According to DFT (r2SCAN), Cu₂Ni₃Ba (No. 191) has an interband imaginary permittivity ε″ at 0.5 eV of 31, an interband imaginary permittivity ε″ at 0.75 eV of 38, an interband imaginary permittivity ε″ at 1 eV of 42, an interband imaginary permittivity ε″ at 1.25 eV of 31, an interband imaginary permittivity ε″ at 1.5 eV of 25 and an interband imaginary permittivity ε″ at 2 eV of 22.